DFT results

| compound | symmetry | system | method | remark | relative energy vs. the C2 ordering with 73% heteroatomic pairs [meV atom⁻¹] |
|---|---|---|---|---|---|
| Cs2Mg2Zn6As3P3 | C2 | C2 order with 67% unlike pairs | WC | doubtful: it includes the strain energy of another functional's geometry | -0.160 |